First-principles data

YGaGe in I41md was studied in DFT (r2SCAN), where its net magnetization equals 0.00 μB per atom.
Within DFT (r2SCAN), AlCuLi₂Si₂ in #115 is found to have a net magnetization of 0.00 μB per atom.
Within hybrid DFT (HSE06), perovskite potassium trifluoromagnesate in #221 is found to have a net magnetization of 0.00 μB per atom.
Within r2SCAN+rVV10, Cu₃SeTe₂ in #63 is found to have a net magnetization of 0.00 μB per atom.